When NiRhIr2 in #129 (wavelength: 633, thickness: 10) is calculated with r²SCAN, from the optical spectrum, the plasma energy of the free electrons is 5.99 eV.